Calculated properties

compound; system; functional; remark; mean optical permittivity
6.25 cat% Al-doped polar orthorhombic HfO2 (Pca21) with charge-compensating vacancies on 1.56% of the oxygen sites and dopants sequentially filling neighboring cation layers perpendicular to the c axis; variable-cell relaxation to zero stress, Hf30Al2O63 supercell; r2SCAN meta-GGA; not checked against measurements; 4.59